Simulation summary

Au adatom on monolayer WSe2, biaxial tensile strain ε = 1.5%, single-adatom limit / r2SCAN+rVV10 / shortest adatom–Se bond length at the global-minimum site: 2.52 Å / height above the topmost atom of the clean surface at the most stable adsorption site: 2.23 Å / net Bader charge at the lowest-energy adsorption site: -0.13 e / adatom local spin magnetic moment, magnitude, by Hirshfeld analysis at the energetically most favourable site: 0.61 Bohr magnetons